## (11-2) monoclinic Ti2VO5 surface in #15
r²SCAN+U results
surface energy per unit area: 1.37 J/m2

## (121) orthorhombic Ba2Pt3Ge5 surface in #72
DFT-r2SCAN results
surface energy per unit area: 0.84 J/m2

## (100) tetragonal NaGaTe2 surface in #140
r²SCAN+rVV10 results
surface energy per unit area: 0.29 J/m2

## (100) orthorhombic MgAl2GeN4 surface in #31
DFT-r2SCAN results
surface energy per unit area: 2.20 J/m2

## (001) monoclinic Ag2MgSiSeS3 surface in #8
DFT-r2SCAN results
surface energy per unit area: 0.38 J/m2

## La2NiN in Cmcm, (111) surface, no spin
DFT-r2SCAN results
surface energy per unit area: 0.74 J/m2

## (112) orthorhombic Sc3Ir4Al surface in #47
DFT-r2SCAN results
surface energy per unit area: 2.04 J/m2

## (11-22) hexagonal Sr4Cd3Si5 surface in #194
DFT-r2SCAN results
surface energy per unit area: 0.76 J/m2

## (111) cubic La3GdO surface in #221
DFT-r2SCAN results
surface energy per unit area: 0.82 J/m2

## (100) cubic OsGe surface in #198
DFT-r2SCAN results
surface energy per unit area: 1.84 J/m2

## Ti2NbSb in P4/mmm, (110) surface
DFT-r2SCAN results
surface energy per unit area: 1.40 J/m2

## (100) tetragonal Mg5TeSe4 surface in #119
r²SCAN+rVV10 results
surface energy per unit area: 0.58 J/m2

## (110) wurtzite-derived ZnSiN2 surface
DFT-r2SCAN results
remark: may be polar
surface energy per unit area: 2.33 J/m2

## (11-26) rhombohedral Pr3Rh7Pd2 surface in #166
DFT-r2SCAN results
surface energy per unit area: 1.75 J/m2

## (110) cubic CsY(SeO3)2 surface in #205
DFT-r2SCAN results
surface energy per unit area: 0.65 J/m2

## Sc2Ni2In in P4/mbm, (111) surface, no spin
r²SCAN+rVV10 results
surface energy per unit area: 1.70 J/m2